| Compound | Symmetry | Case | Method | Remark | Result |
|---|---|---|---|---|---|
| SiHF3 on Ni/Si-terminated NiSi(111) | - | - | rev-vdW-DF2 | this method missed its lab check on binding energies | harmonic free energy of adsorption at 10 Pa (200 °C) 0.86 eV; harmonic free energy of adsorption at 10 Pa (300 °C) 1.07 eV; harmonic free energy of adsorption at 10 Pa (400 °C) 1.28 eV |
| ZnGaInO4 | P2/m | pair made of a Zn-on-Ga antisite and a Zn-on-Ga antisite (ZnGa–ZnGa), Ga and Zn ordered in rows, charge 0, spin 1, about C2h symmetry, nucleus: Zn with 5 O at 1.96 to 2.20 Å, 2.04 Å from the atom with the most spin, mean of 4 alike | r2SCAN on HSE06 geometries | the isotropic part lacks core polarization | isotropic ⁶⁷Zn hyperfine coupling a -8.18 MHz; axial ⁶⁷Zn hyperfine coupling b (A∥ = a + 2b) -0.75 MHz |
| a shorted capacitor of polar (Pca21) HfO2 (001) between Ir(111) electrodes | - | 8 cation planes thick, fcc Ir strained to fit the film, abrupt single-domain model, polarization counted from cubic fluorite | r2SCAN+rVV10 | not checked against measurements | lower principal strain of the electrode to fit the film (positive if tensile) -4.0 %; higher principal strain of the electrode to fit the film (positive if tensile) 6.4 % |
| wurtzite ZnO | P63mc | pair made of F replacing O and Li replacing Zn (FO–LiZn), charge 0, atom: F with 3 Zn at 2.11 to 2.14 Å and 1 Li at 2.12 Å, part of the defect | HSE06 ΔSCF on r2SCAN geometries | such values missed their lab check, which had only other elements | core-level F 1s binding-energy shift (relative to F on O's site at charge +1) -0.54 eV |
| amorphous oxide with a metal composition of In:Ga:Zn = 1:3:2 | - | Ga atom (bonded to 4 O; 2.74 Å from the defect) at an O vacancy (charge 0; the missing O was bonded to 2 In and 1 Ga; nearest metals Ga at 1.6 Å, In at 1.7 Å, In at 2.2 Å, Zn at 2.7 Å and Ga at 2.7 Å) | LAK on r2SCAN geometries | such values missed their lab check; a learned potential made the glass | quadrupole coupling C_Q of ⁷¹Ga 20.5 MHz |
| adsorbed HF on Si-terminated CoSi2(111) | - | - | optB88-vdW//rev-vdW-DF2 | the same calculation in rev-vdW-DF2 missed its lab check | adsorption energy (negative if bound) -0.25 eV |
| second transition state in the aqueous cleavage of the Si-O bond of SiF3-OSiH3 (a cluster model of SiO2) by two HF | - | 3 further explicit waters, etchant at 1 mol/L, its parts already together, associative path; at this point: Si-F forms and 2 H transfers | B3LYP-D4/C-PCM | - | Si-O distance (bond to the leaving group) 1.762 Å; magnitude of the imaginary frequency 176 cm-1; Si-F distance (forming bond) 1.985 Å; angle between the forming bond and the bond to the leaving group 86 degrees |
| C interstitial within a freestanding 2H-MoTe2 monolayer | - | - | HSE06 | the defect holds the carrier little better than the perfect sheet does; such values missed their lab check | transition level above valence band (0/-1) 1.73 eV; transition level below conduction band (0/-1) -0.16 eV; transition level relative to the vacuum level (0/-1) -3.49 eV; transition level above valence band (-1/-2) 1.76 eV; transition level below conduction band (-1/-2) -0.19 eV; transition level relative to the vacuum level (-1/-2) -3.45 eV |
| O vacancy with 2 added H atoms near the amorphous HfO2/amorphous InGaZn4O7 interface | - | 6.7 Å into the amorphous InGaZn4O7 from interface 1 | HSE06 | one site in one model; a lower structure may be missing; the passivant doesn't stay bonded at the defect; includes a wider rearrangement of the stack; not checked against measurements | binding energy (positive if bound) relative to 2 separate atoms of interstitial H 5.8 Å into the amorphous InGaZn4O7 (Fermi level at the VBM of amorphous InGaZn4O7) -0.42 eV; binding energy (positive if bound) relative to 2 separate atoms of interstitial H 5.8 Å into the amorphous InGaZn4O7 (Fermi level at mid-gap of amorphous InGaZn4O7) -0.42 eV; binding energy (positive if bound) relative to 2 separate atoms of interstitial H 5.8 Å into the amorphous InGaZn4O7 (Fermi level at the CBM of amorphous InGaZn4O7) -0.42 eV |
| pristine Mo(110) | - | MoCl5 adsorbed on a full inhibitor layer of butanal (bound by butanal → C4H7O* + ½ H2; 5.9 per nm²), 1.54 nm² cell | transition-state theory on r2SCAN+rVV10 | not checked against measurements; each molecule is taken to wait as the bound ion; it binds more strongly between the inhibitors; the adsorbed precursor is ionized, so this holds only at about one per cell; with estimated vibrations | Arrhenius activation energy of molecular desorption (400 °C) 1.54 eV; log10 of the prefactor of molecular desorption in s⁻¹ (400 °C) 16.8; log10 of the rate constant of molecular desorption in s⁻¹ (250 °C) 1.9; log10 of the rate constant of molecular desorption in s⁻¹ (400 °C) 5.3; log10 of the rate constant of molecular desorption in s⁻¹ (550 °C) 7.4 |
| atomic F on bare m-ZrO2 (001) | - | coverage 0.93 per nm² | r2SCAN+rVV10 | the surface is metastable, as it has a lower form; a bond of the surface opens | deformation energy of the surface 2.18 eV; interaction energy of the deformed adsorbate and surface -5.92 eV; nonlocal dispersion term of the adsorption energy -0.10 eV; zero-point energy change on adsorption 0.05 eV; highest harmonic wavenumber of the adsorbate 509 cm-1 |
| the gas-phase dissociation Sb(CF3) → Sb + CF3 | - | - | CCSD(T)//ωB97X-D3(BJ) | not checked against measurements | bond dissociation energy at 0 K 1.97 eV |
| gallium zinc oxide (amorphous, 5 Ga per 1 Zn) | - | O atom (bonded to 4 Ga; to 3 Ga without the defect; 3.41 Å from the defect) at an O vacancy holding one H (charge -1; as H on metal; the missing O was bonded to 3 Ga; nearest metals Ga at 1.5 Å, Ga at 1.7 Å, Ga at 1.9 Å, Ga at 3.3 Å and Ga at 3.5 Å) | r²SCAN | not checked against measurements; a learned potential made the glass; metals trap two of the electrons, and in HSE06 such forms are almost never as stable as charge +1; without the cell's charged background, about 0.2 eV higher per unit of positive charge; with the core hole its sign may differ | initial-state O 1s binding-energy shift (relative to its element's mean in the defect-free film) -0.37 eV; initial-state O 1s binding-energy shift (relative to the same atom without the defect) -0.07 eV |
| Si-H bond oxidation by aqueous HO2⁻ (SiGe cluster model SiH2(GeH3)-H) | - | 3 further explicit waters, etchant at 1 mol/L, multistep oxidation | ωB97M-V/C-PCM//B3LYP-D4 | this method missed its lab check; the change with temperature is unreliable; probably too high, as this functional overestimates saddles with a long O-O bond | log10 of the Eyring rate per bond in s⁻¹ (80 °C, 1 mol/L of etchant) 0.3 |
| a-Al2O3/a-InGaZn4O7 interface with a nearby oxygen vacancy | - | 5.2 Å into the amorphous Al2O3 from interface 1, total charge +1, reaction: H in the O vacancy → the vacancy + H on a nearby anion | r²SCAN | one path at one site in one model; the products have a lower arrangement; not checked against measurements | reaction energy (final less initial state) 2.71 eV |
| Al(C2H5)Cl2 adsorbed on Al/Co-terminated CoAl(110) | - | - | optB88-vdW//rev-vdW-DF2 | the same calculation in rev-vdW-DF2 missed its lab check on binding energies; some starts fell apart, so it may be short-lived | harmonic free energy of adsorption at 10 Pa (200 °C) -0.55 eV; harmonic free energy of adsorption at 10 Pa (300 °C) -0.29 eV; harmonic free energy of adsorption at 10 Pa (400 °C) -0.03 eV |